α-tin(II) sulfide(110) (t_film = 7.6 Å) was studied in rev-vdW-DF2, where its VBM depth below vacuum equals 5.34 eV. In experiments on SnS (Pnma), the ionisation energy is 4.71 eV (single crystal, 300 K, XPS).
The (100) surface of Ag2HgSiTe4 in I-42m (15.5 Å film) was studied in LDA, where its VBM depth below vacuum equals 5.55 eV.